Computed values

At the LC-ωPBE-D3(BJ)/SMD//B3LYP-D4 level, the aqueous cleavage of the Hf-O bond of HfF3-OSi(OH)3 (a cluster model of a silicate of Hf) by acid hydrolysis with H3O⁺ (3 further explicit waters, etchant at 1 mol/L, hydrolysis) (remark: this method missed its lab check; the change with temperature is unreliable; B3LYP-D4 and ωB97M-V disagree, so the saddle may be misplaced; the metal has fewer neighbors than in many solids, so may react far more easily than its film; the metal may hold too few waters; ωB97M-V's barriers on metals are below measured ones; forms with a further bridge, which can be much lower, were left out) shows a log10 of the Eyring rate per bond in s⁻¹ (80 °C, 1 mol/L of etchant) of 9.9 and a log10 of the Eyring rate per bond in s⁻¹ (160 °C, 1 mol/L of etchant) of 10.5. According to LC-ωPBE-D3(BJ)/SMD//B3LYP-D4, In–As bond cleavage in In(OH)2(H2O)-AsH2 (a cluster model of InAs) by H2SO4 in aqueous solution (reactants plus 3 explicit H2O, preformed etchant complex conc. 1 M, incoming group attaches to the metal first) (remark: this method missed its lab check; the metal has fewer neighbors than in many solids, so may react far more easily than its film; the metal may hold too few waters; ωB97M-V's barriers on metals are below measured ones) has a log10 of the Eyring rate per bond in s⁻¹ (25 °C, 1 mol/L of preassociated etchant) of -0.5. According to ωB97M-V/C-PCM//B3LYP-D4, oxalic acid etching of the Zn-O bond of the Zn(OH)(H2O)2-OZn(OH)(H2O)2 cluster (model of an In, Ga, Zn or Sn oxide, e.g. IGZO or ITO) in water (1 M etchant, 3 more waters treated explicitly, bond from the metal to the incoming group forms first) (remark: this method missed its lab check; the change with temperature is unreliable; the metal has fewer neighbors than in many solids, so may react far more easily than its film; the metal may hold too few waters; ωB97M-V's barriers on metals are below measured ones; forms with a further bridge, which can be much lower, were left out) has a log10 of the Eyring rate per bond in s⁻¹ (80 °C, 1 mol/L of etchant) of 6.5. According to ωB97M-V/C-PCM//B3LYP-D4, the reaction Si(SiH3)3-SiH3 + NH2O⁻ (Si-Si cleavage, aqueous, Si cluster model) (associative pathway, 3 additional explicit waters, etchant concentration 1 mol/L) (remark: this method missed its lab check; the change with temperature is unreliable) has a log10 of the Eyring rate per bond in s⁻¹ (80 °C, 1 mol/L of etchant) of -0.7. According to LC-ωPBE-D3(BJ)/SMD//B3LYP-D4, wet-chemical oxidation by aqueous ClO⁻ of the Si-H bond in SiF3-H (reactants plus 3 explicit H2O, etchant conc. 1 M, multistep oxidative route) (remark: this method missed its lab check; the change with temperature is unreliable; only the oxidant's O transfer was searched, and its Cl transfer may be much faster) has a log10 of the Eyring rate per bond in s⁻¹ (80 °C, 1 mol/L of etchant) of -0.6. According to PBE0-D3(BJ)/SMD//B3LYP-D4, the aqueous cleavage of the Hf-O bond of Hf(OH)3-OTi(OH)3 (a cluster model of doped or mixed HfO2) by F⁻ (1 M etchant, 3 more waters treated explicitly, bond from the metal to the incoming group forms first) (remark: this method missed its lab check; the change with temperature is unreliable; the metal has fewer neighbors than in many solids, so may react far more easily than its film; the metal may hold too few waters; ωB97M-V's barriers on metals are below measured ones; forms with a further bridge, which can be much lower, were left out) has a log10 of the Eyring rate per bond in s⁻¹ (80 °C, 1 mol/L of etchant) of 3.3. At the r2SCAN-D4/SMD//B3LYP-D4 level, In–Sb oxidation by H2O2(aq) in InSb modeled as the InCl2(H2O)-SbH2 cluster (reactants plus 3 explicit H2O, etchant conc. 1 M, multistep oxidative route) (remark: this method missed its lab check; the change with temperature is unreliable; the metal has fewer neighbors than in many solids, so may react far more easily than its film; the metal may hold too few waters; ωB97M-V's barriers on metals are below measured ones) shows a log10 of the Eyring rate per bond in s⁻¹ (80 °C, 1 mol/L of etchant) of 0.6. At the LC-ωPBE-D3(BJ)/SMD//B3LYP-D4 level, Al–N oxidation by H2O2(aq) in AlN modeled as the Al(OH)2(H2O)-NH2 cluster (reactants plus 3 explicit H2O, etchant conc. 1 M, multistep oxidative route) (remark: this method missed its lab check; the change with temperature is unreliable; the metal has fewer neighbors than in many solids, so may react far more easily than its film; the metal may hold too few waters; ωB97M-V's barriers on metals are below measured ones) shows a log10 of the Eyring rate per bond in s⁻¹ (80 °C, 1 mol/L of etchant) of -14.6. At the ωB97M-V/C-PCM//B3LYP-D4 level, rupture of the silicon–carbon bond of the low-k organosilicate model compound Si(OH)3-CH3 by the OH⁻ anion in an aqueous medium (associative pathway, 6 additional explicit waters, etchant concentration 1 mol/L) (remark: this method missed its lab check; the change with temperature is unreliable; B3LYP-D4 and ωB97M-V disagree, so the saddle may be misplaced) shows a log10 of the Eyring rate per bond in s⁻¹ (80 °C, 1 mol/L of etchant) of -7.1. At the PBE0-D3(BJ)/SMD//B3LYP-D4 level, Si–H oxidation in SiH(SiH3)2–H (Si cluster model) by H2O2(aq) (reactants plus 4 explicit H2O, etchant conc. 1 M, multistep oxidative route) (remark: this method missed its lab check; the change with temperature is unreliable) shows a log10 of the Eyring rate per bond in s⁻¹ (80 °C, 1 mol/L of etchant) of -7.7. At the LC-ωPBE-D3(BJ)/SMD//B3LYP-D4 level, the aqueous cleavage of the Hf-O bond of Hf(OH)3-OHf(OH)3 (a cluster model of HfO2) by HF (2 further explicit waters, etchant at 1 mol/L, a path on which the metal first binds the new group) (remark: this method missed its lab check; the change with temperature is unreliable; the metal has fewer neighbors than in many solids, so may react far more easily than its film; the metal may hold too few waters; ωB97M-V's barriers on metals are below measured ones; forms with a further bridge, which can be much lower, were left out) shows a log10 of the Eyring rate per bond in s⁻¹ (80 °C, 1 mol/L of etchant) of 5.2. At the LC-ωPBE-D3(BJ)/SMD//B3LYP-D4 level, the aqueous cleavage of the Si-O bond of Si(CH3)2-O in the ring Si(CH3)2O(SiH2O) (a cluster model of a low-k organosilicate) by F⁻ (associative pathway, 3 additional explicit waters, etchant concentration 1 mol/L) (remark: this method missed its lab check; the change with temperature is unreliable) shows a log10 of the Eyring rate per bond in s⁻¹ (80 °C, 1 mol/L of etchant) of 5.4. According to PBE0-D3(BJ)/SMD//B3LYP-D4, the aqueous Si-Si bond oxidation reaction SiH(OH)2-SiH3 + H2SO5 (cluster model of silicon) (3 extra explicit H2O, preassociated etchant at 1 mol/L, concerted oxidation) (remark: this method missed its lab check; the change with temperature is unreliable) has a log10 of the Eyring rate per bond in s⁻¹ (80 °C, 1 mol/L of preassociated etchant) of 0.3 and a log10 of the Eyring rate per bond in s⁻¹ (130 °C, 1 mol/L of preassociated etchant) of 0.6. According to LC-ωPBE-D3(BJ)/SMD//B3LYP-D4, the aqueous cleavage of the Si-H bond of Si-H at a corner of a ten-atom cage cut from silicon and capped with H, as on a (111) face (a cluster model of silicon) by water (helped by NH3) (associative pathway, 3 additional explicit waters, etchant concentration 1 mol/L) (remark: this method missed its lab check; the change with temperature is unreliable) has a log10 of the Eyring rate per bond in s⁻¹ (80 °C, 1 mol/L of etchant) of -5.7. According to r2SCAN-D4/SMD//B3LYP-D4, the aqueous cleavage of the Si-Ge bond of Si(OH)2-Ge on an edge of a ten-atom cage cut from silicon and capped with H, as on a (100) face, with Si elsewhere (a cluster model of SiGe) by HF2⁻ (associative pathway, 3 additional explicit waters, etchant concentration 1 mol/L) (remark: this method missed its lab check; the change with temperature is unreliable; ωB97M-V's barriers for Ge and SiGe are far above those from measured etch rates) has a log10 of the Eyring rate per bond in s⁻¹ (80 °C, 1 mol/L of etchant) of 6.3. At the r2SCAN-D4/SMD//B3LYP-D4 level, the aqueous oxidation of the Ge-Si bond of GeH(GeH3)2-SiH3 (a cluster model of SiGe) by HO2⁻ (3 further explicit waters, etchant at 1 mol/L, multistep oxidation) (remark: this method missed its lab check; the change with temperature is unreliable; ωB97M-V's barriers for Ge and SiGe are far above those from measured etch rates) shows a log10 of the Eyring rate per bond in s⁻¹ (80 °C, 1 mol/L of etchant) of 6.7.